First-principles data

Si(100)-(2×1), with one F on each dimer atom, etch step (*Si)2(*SiF)Si• + SF6(g) → (*Si)2(*SiF)SiF + SF5(g) (the dangling bond taking F from SF6), 1.18 nm² cell by RPBE//r2SCAN+rVV10 (remark: not checked against measurements; its electronic state is in doubt) -> reaction energy before product desorption, relative to the separated reactants -1.37 eV, desorption energy of the gaseous reaction product -0.27 eV
low-density a-InGaZnO4 (ρ = 5.24 g/cm³), Zn atom (bonded to 4 O and 1 H; to 4 O without the defect; 1.73 Å from the defect) at interstitial H (charge -1; as H on metal; nearest metals Zn at 1.6 Å, Zn at 1.7 Å, Ga at 2.7 Å, Zn at 3.1 Å and In at 3.1 Å) by HSE06 on r2SCAN geometries (remark: such values missed their lab check; a learned potential made the glass; usually not the lowest form at this charge) -> electric quadrupole interaction constant C_Q(⁶⁷Zn) 14.7 MHz
orthorhombic Pca2₁ Hf0.5Zr0.5O2, (011) film, -3% biaxial strain, one Hf16Zr16O64 SQS by PBEsol (remark: not checked against measurements) -> orientationally averaged static dielectric constant, clamped cell 23.3, static dielectric constant normal to the film at fixed strain 25.1, mean electronic dielectric constant 5.35, ε_11^S (static, a = long axis) 19.5, static dielectric constant along b at fixed strain 25.7, polar-axis (c) static dielectric constant, strain-clamped 24.8
reaction ZnHI(g) → ZnI(g) + H(g) by ωB97M-V//ωB97X-D3(BJ) (remark: not checked against measurements) -> BDE(0 K) 3.28 eV
clean AlAs(110), reaction In (adatom) + Al (top layer) → In (top layer) + Al (adatom) (an adatom's exchange into the top layer), 1.36 nm² cell by r2SCAN+rVV10 -> zero-point energy correction to the activation energy -0.02 eV, difference in zero-point energy between products and reactants (products minus reactants) -0.01 eV
amorphous Ga-Zn oxide (Ga:Zn = 1:2), Ga atom (neighbours O at 1.82, 1.83 and 1.87 Å; nearest metal Zn at 2.84 Å; 1.81 Å from the defect) with the most spin in its sphere at an O vacancy (charge +1; the missing O was bonded to 2 Ga and 2 Zn; nearest metals Zn at 1.7 Å, Ga at 1.8 Å, Ga at 2.2 Å, Zn at 2.9 Å and Ga at 3.6 Å) by r²SCAN (remark: not checked against measurements; a learned potential made the glass; this method's Ga and In couplings were 30 to 70% too small in two measured radicals; the isotropic part lacks core polarization; this form is never the stable one in HSE06) -> ⁶⁹Ga isotropic hyperfine coupling constant 1074 MHz, principal hyperfine parameter A_ii(⁶⁹Ga), smallest by absolute value 1013 MHz, ⁶⁹Ga HFC tensor principal value of intermediate magnitude 1022 MHz, largest-magnitude principal component of the gallium-69 hyperfine interaction 1188 MHz
Ti adatom on bare AlN(10-10) by transition-state theory on rev-vdW-DF2 with r2SCAN+rVV10's prefactor (remark: the same calculation in r2SCAN+rVV10 missed its lab check on barriers; the adatom is metastable, as it's lower once it enters or rearranges the surface; assumes that the spin changes freely along the path) -> jump rate per path along the easiest diffusion direction at 25 °C 0.092 s⁻¹, jump rate per path along the easiest diffusion direction at 100 °C 59 s⁻¹, jump rate per path along the easiest diffusion direction at 250 °C 94000 s⁻¹, jump rate per path along the easiest diffusion direction at 400 °C 5.6e+06 s⁻¹
interstitial H near the interface of amorphous SiO2 on amorphous InGaZnO4 (model 2), 0.9 Å from interface 2 in a-SiO2, bonded to 1 O for q = +1 and to 1 Zn for q = -1 by HISS (remark: one site in one model; shallow levels aren't counted; its depth differs with its charge) -> lowest-formation-energy charge state across the whole amorphous InGaZnO4 band gap 1 e
isolated system of one neutral chromium atom and one neutral palladium atom, lowest-energy electronic solution found, vs. two non-interacting atoms by scalar-relativistic MP2 (remark: not checked against measurements; less sure, as one determinant describes the pair poorly) -> pair potential V(r) at r = 1.5 Å 9.156 eV, pair potential V(r) at r = 1.6 Å 5.654 eV, pair potential V(r) at r = 1.8 Å 1.355 eV
gas-phase EI fragmentation pathway SnF4(PH3) + e⁻ → [SnF4]⁺ + PH3 + 2e⁻ by B2GP-PLYP-D3(BJ)//ωB97X-D3(BJ) (remark: not checked against measurements) -> thermochemical threshold E_th(0 K) 14.86 eV
amorphous In-Ga-Zn oxide (In:Ga:Zn = 4:2:3), O atom (bonded to 1 In, 1 Ga and 1 Zn at 1.81 to 2.23 Å), defect-free, quenched sample 4 by r2SCAN with semicore states (remark: such values missed their lab check; a learned potential made the glass) -> ¹⁷O C_Q 4.56 MHz
reaction SiC* → C* + Si* on Al-terminated Al3Ta(110) by harmonic transition-state theory on RPBE//rev-vdW-DF2 -> log₁₀ of the forward rate constant k_f (s⁻¹) at 200 °C -1.1, log₁₀ of the forward rate constant k_f (s⁻¹) at 300 °C 1.3, log₁₀ of the forward rate constant k_f (s⁻¹) at 400 °C 3.0, log10 k_b (s⁻¹ per site, unit coverages) at 300 °C 12.0
amorphous indium gallium zinc oxide with an atomic ratio of In:Ga:Zn = 3:2:1, O atom (bonded to 1 In and 2 Ga at 1.88 to 2.13 Å), pristine, quenched model 2 by HSE06 on r2SCAN geometries (remark: such values missed their lab check; a learned potential made the glass) -> ¹⁷O C_Q 3.70 MHz
amorphous In-Ga-Zn oxide (In:Ga:Zn = 2:2:1), O atom (bonded to 1 In, 1 Ga and 1 Zn; to 2 In, 1 Ga and 1 Zn without the defect; 3.03 Å from the defect) at interstitial H (charge -1; as a hydroxyl; nearest metals Zn at 2.3 Å, Zn at 2.4 Å, Ga at 2.7 Å, Zn at 2.7 Å and Ga at 2.7 Å) by r²SCAN (remark: such values missed their lab check; a learned potential made the glass; the structure isn't a minimum in HSE06; metals trap two of the electrons, and in HSE06 such forms are almost never as stable as charge +1) -> ¹⁷O C_Q 4.22 MHz, quadrupolar asymmetry parameter η_Q 0.75
perovskite SrTiO3 containing 1 Sr vacancy and 2 interstitial H per 4 formula units, most favorable arrangement found, cell and ions relaxed, space group Cm (No. 8), referred to pseudo-cubic axes a ≤ b ≤ c by PBEsol on r2SCAN+rVV10 geometries (remark: not checked against measurements) -> mean Born effective charge Z*_aa of Sr 2.47 e, average Born effective charge of Sr along the b axis 2.49 e, average dynamical effective charge of strontium in the c direction 2.67 e, mean Born effective charge Z*_aa of Ti 7.02 e, average Born effective charge of Ti along the b axis 6.18 e, average dynamical effective charge of titanium in the c direction 5.43 e
gas-phase dissociative electron attachment e⁻ + BCl(NMe2)2 → B(NMe2)2 + Cl⁻ by PBE0-D3(BJ)//ωB97X-D3(BJ) (remark: not checked against measurements) -> thermochemical threshold E_th(0 K) 1.61 eV